At the DFT (r2SCAN) level, a (1 0 0)-oriented surface of epsilon-Ag3Sn (9.5 Å thin film) shows a vacuum work function of 4.44 eV.

At the PW91 level, HfO2 (#137) shows a theoretical electronic band gap of 4.55 eV. Experiment gives HfO2 (phase not stated) a band gap of 5.8 eV (approximate value).